Cd2Hg2SSe3 (Pm) was studied in HSEsol, where its calculated largest energy gap near the Fermi level equals 0.601 eV and its calculated ε(lowest unoccupied) − ε(highest occupied) equals 0.601 eV.
Within rVV10, UCuSb2 (P4/nmm) is found to have an electronic density of states near the Fermi level (within about 0.4 eV) of 1.368 states/eV per atom, an electron spin polarization in an energy window around EF of 75.99 % and a max. atomic spin moment ms of 2.137 μB.
Within PBEsol, the point defect Ge_Ti in Sn₂TiO₄ (P4₂/mbc, tetragonal) (1 of 4 replaced) is found to have a substitution energy E_sub of 4.4 eV.
H substituting for O (site 3 of 4) in Bi2Al4O9 (Pbam) (1 in 18) was studied in LAK (remark: doubtful: it includes the strain energy of another functional's geometry), where its substitution energy E_sub equals 6.4 eV.